ScGe2InTe5 (P3m1, no. 156), biaxial ε∥ = +1%, (0001) plane
functional: DFT-PBE
DOS(EF): 0.096 states/eV per atom

BaCaTiNbO6 (P4mm, no. 99), at 5 GPa
functional: AM05
DOS(EF): 0.205 states/eV per atom

BePr3PSe4 (P-43m, no. 215), at 2 GPa
functional: DFT-PBEsol
DOS(EF): 2.940 states/eV per atom
spin polarization P close to the Fermi level: 100 %
maximum site-projected spin moment: 1.933 μ_B

TlInAsBr (Fmmm, no. 69)
functional: DFT-PBEsol
DOS(EF): 0.225 states/eV per atom

Fe2Cu2InAl (P-6m2)
functional: PW91
DOS(EF): 0.992 states/eV per atom
spin polarization P close to the Fermi level: -64.49 %
maximum site-projected spin moment: 2.326 μ_B

Mg3Al4 (C2/m, no. 12), biaxial ε∥ = -1%, (001) plane
functional: rev-vdW-DF2
DOS(EF): 0.389 states/eV per atom

ordered Hf0.25Zr0.75N (P4/mmm, no. 123), biaxial ε∥ = -1.2%, (001) plane
functional: DFT-PBE
DOS(EF): 0.309 states/eV per atom
half-trace of the in-plane stress tensor (compression negative): -7.588 GPa

Cu5CoSn2 (Pmm2, no. 25), at 10 GPa
functional: DFT-r2SCAN
DOS(EF): 0.434 states/eV per atom

Mn2FeCo (P4/mmm, no. 123), +2% uniaxial deformation along [001], cell otherwise fixed
functional: LDA (VWN)
DOS(EF): 1.090 states/eV per atom
average Fermi velocity: 2.147 10⁵ m/s
spin polarization P close to the Fermi level: 73.58 %
maximum site-projected spin moment: 2.163 μ_B

beta-NiMn
functional: revPBE
DOS(EF): 0.787 states/eV per atom
average Fermi velocity: 3.457 10⁵ m/s
spin polarization P close to the Fermi level: -70.34 %
maximum site-projected spin moment: 3.396 μ_B

Si5Ge2CSn2 (Imm2, no. 44), at 3 GPa
functional: DFT-PBE
DOS(EF): 0.122 states/eV per atom

CaGa2 (P6/mmm, no. 191)
functional: DFT-r2SCAN
DOS(EF): 0.387 states/eV per atom
average Fermi velocity: 7.704 10⁵ m/s

HfZrN (Cmmm), -1.6% biaxial strain in the (100) plane
functional: DFT-PBEsol
DOS(EF): 0.467 states/eV per atom
strain energy per atom: 11.44 meV/atom
half-trace of the in-plane stress tensor (compression negative): -7.494 GPa

Zr3TiGaAl3 (Pm, no. 6)
functional: DFT-PBE
DOS(EF): 0.755 states/eV per atom

MoReTe4 (P-6m2, no. 187), at 3 GPa
functional: optB86b-vdW
remark: doubtful: the k-mesh, or the interpolation on it, may be too coarse
DOS(EF): 0.664 states/eV per atom

Ca2TiVO6 (P4/mmm)
functional: DFT-r2SCAN
remark: doubtful
DOS(EF): 0.188 states/eV per atom
maximum site-projected spin moment: 0.742 μ_B

ZnSiPAs (R3m, no. 160), biaxial ε∥ = -3%, (0001) plane
functional: DFT-r2SCAN
DOS(EF): 0.296 states/eV per atom
average Fermi velocity: 4.574 10⁵ m/s

Ti4GaAl3 (Pmmm), +1.5% biaxial strain in the (010) plane, other dimensions held
functional: DFT-PBE
DOS(EF): 0.875 states/eV per atom
half-trace of the in-plane stress tensor (compression negative): 3.832 GPa

K2HgBiF6 (Fm-3m, no. 225)
functional: WC
DOS(EF): 0.317 states/eV per atom

Ni2AgSn (Fm-3m), +0.8% biaxial strain in the (111) plane
functional: DFT-PBE
DOS(EF): 0.592 states/eV per atom
average Fermi velocity: 6.009 10⁵ m/s
strain energy per atom: 1.355 meV/atom
half-trace of the in-plane stress tensor (compression negative): 1.896 GPa

CuNdO2 (I41/amd), on the lattice of NaNdO2
functional: DFT-PBE
DOS(EF): 0.421 states/eV per atom
spin polarization P close to the Fermi level: 89.28 %
maximum site-projected spin moment: 2.836 μ_B

PtIr3GeSi3 (Pm)
functional: DFT-r2SCAN
DOS(EF): 0.220 states/eV per atom

WSeO6 (P4/mmm, no. 123), at 3 GPa
functional: vdW-DF-cx
DOS(EF): 0.287 states/eV per atom

BaSc2NbO6 (R32)
functional: DFT-r2SCAN
DOS(EF): 0.601 states/eV per atom

Cd2BiBr (P-6m2), on the lattice of Mn2BiBr
functional: DFT (LDA)
DOS(EF): 0.353 states/eV per atom
average Fermi velocity: 6.865 10⁵ m/s

TaSnSe4 (P2/m, no. 10), [001] axis strained uniaxially by +4.5%
functional: DFT (LDA)
DOS(EF): 0.525 states/eV per atom
axial stress under uniaxial loading (tensile positive): 3.887 GPa

TiNi (P4/nmm, no. 129), biaxial ε∥ = +3%, (001) plane
functional: optB86b-vdW
DOS(EF): 1.398 states/eV per atom
average Fermi velocity: 1.976 10⁵ m/s
strain energy per atom: 15.96 meV/atom
half-trace of the in-plane stress tensor (compression negative): 6.062 GPa

TiInN2 (P4/mmm, no. 123)
functional: RPBE
DOS(EF): 0.482 states/eV per atom
average Fermi velocity: 4.185 10⁵ m/s
GH: 90.72 GPa
E_VRH: 232.8 GPa
elastic constant C11: 355.0 GPa
elastic constant C12: 91.41 GPa

PtRu2GaAl2 (Cmmm, no. 65), at 7.5 GPa
functional: PBE+SOC
DOS(EF): 0.212 states/eV per atom

rock-salt ScP (Fm-3m)
functional: DFT-PBE
DOS(EF): 0.127 states/eV per atom
GH: 63.73 GPa
E_VRH: 157.0 GPa
elastic constant C11: 219.1 GPa
elastic constant C12: 36.96 GPa
elastic constant C44: 50.02 GPa

PbAlSiH (P3m1)
functional: DFT (LDA)
DOS(EF): 0.153 states/eV per atom
average Fermi velocity: 5.919 10⁵ m/s

CdIn (Pm-3m, no. 221)
functional: rev-vdW-DF2
DOS(EF): 0.462 states/eV per atom
average Fermi velocity: 13.57 10⁵ m/s
total-energy difference E − E_Cmmm: 22.60 meV/atom